With PET-OMat-S (machine-learned potential), we obtain for TiSi₂C₃ [I-4m2] a formation energy of -0.1 eV/atom.

Calculations on the zirconium ruthenium platinum silicide ZrRuPtSi₂ [I-4m2] with r2SCAN yield a formation energy of -0.9 eV/atom.

Calculations on the titanium tin carbide TiSnC₂ [P-4m2] with PBEsol yield a formation energy of 0.4 eV/atom.

With LDA, we obtain for the tungsten vanadium nitride WVN₂ [P-6m2] a formation energy of -1.2 eV/atom.

With PBE, we obtain for NbN [P63mc] (remark: doubtful: it includes the strain energy of another functional's geometry) a formation energy of -0.8 eV/atom. Measurements on NbN (phase not stated) find a formation enthalpy of -56.2 kcal/mol (298 K).

With PBE, we obtain for NaO₃Br [R3m] (remark: doubtful: it includes the strain energy of another functional's geometry) a formation energy of -0.5 eV/atom. Measurements on NaO3Br (P213) find a formation enthalpy of -334.09 kJ/mol (298 K).

Calculations on Ru3Cu [P-6m2] with PET-OMAD-S (machine-learned potential) yield a formation energy of 0.1 eV/atom.

Calculations on WCSi [I4mm] with AM05 yield a formation energy of 0.4 eV/atom.